Computed values

Crystal & Space group & Functional & Computed energy band gap [eV] \\
\hline
orthorhombic Cd$_6$MgZnS$_6$Se$_2$ & #42 & AK13 & 2.75 \\